Ge dangling bond (backed by three O) with added NH2 near the interface of GeO2 on Ge(001), at a depth of 3.6 Å in amorphous GeO<sub>2</sub> from interface 2 / hybrid DFT (HSE06) (remark: one site in one model; shallow levels aren't counted; a lower structure may be missing) / stable charge across the gap of Ge 0.00 e